Calculations on B at a vacancy trap site in W [Pm-3n, #223] (most stable of the inequivalent W sites, vacancies equilibrated, in B2H6/H2 at 1 bar each, assuming no compound precipitates) with RPBE on rescaled r2SCAN geometries (remark: not checked against measurements) yield a common logarithm of the equilibrium B-to-host atom ratio in solid solution at 100 °C of -23.9, a common logarithm of the equilibrium B-to-host atom ratio in solid solution at 400 °C of -10.5 and a common logarithm of the equilibrium B-to-host atom ratio in solid solution at 800 °C of -4.1. Calculations on the point defect B_{i} in Ti5Si3 [P63/mcm, #193] (p(B2H6) = p(H2) = 1 bar, assuming no compound formation) with RPBE on rescaled r2SCAN geometries (remark: not checked against measurements; beyond the dilute limit, so only a formal value) yield a common logarithm of the equilibrium B-to-host atom ratio in solid solution at 100 °C of 18.5, a common logarithm of the equilibrium B-to-host atom ratio in solid solution at 400 °C of 12.2 and a common logarithm of the equilibrium B-to-host atom ratio in solid solution at 800 °C of 9.3. With PBEsol on rescaled r2SCAN geometries, we obtain for the point defect B_{i} in NbC [Fm-3m, #225] (p(B2H6) = p(H2) = 1 bar, assuming no compound formation) (remark: not checked against measurements; the defect's cell may have distorted, which slightly raises its energy) a common logarithm of the equilibrium B-to-host atom ratio in solid solution at 100 °C of -35.0, a common logarithm of the equilibrium B-to-host atom ratio in solid solution at 400 °C of -16.9 and a common logarithm of the equilibrium B-to-host atom ratio in solid solution at 800 °C of -8.5.